When a barium atom occupying a molybdenum lattice site in 2H-molybdenum(IV) telluride is calculated with HSE06 (remark: this charge state isn't settled), the shortest Ba–Te separation, defect charge -3 is 3.08 Å and the Ba displacement from the ideal lattice site, charge state -3 is 0.03 Å.